Calculated properties

r2SCAN gives Mo6Ta3RbSi18N36 in Amm2 a density of 4.42 g/cm³, an energy above competing phases of 5 meV/atom and a cohesive energy of 6.07 eV/atom.
r2SCAN+rVV10 gives antiperovskite Sr3SbN in Pm-3m a density of 4.81 g/cm³, an energy above competing phases of -105 meV/atom and a cohesive energy of 3.85 eV/atom.